Calculated properties

| formula | theory | remark | result |
|---|---|---|---|
| RuP₂(101) [Pnnm] with a MnPt(001) [P4/mmm] overlayer | r2SCAN+rVV10 | this method failed a lab check: work of separation | work of separation 3.43 J m⁻² |
| F-43m InAs(100) on P63/mmc SrCuAs(10-10) | r2SCAN+rVV10 with HSE06 band edges | - | ΔE_v (film relative to the substrate) -0.72 eV; ΔE_c (film relative to the substrate) -0.95 eV |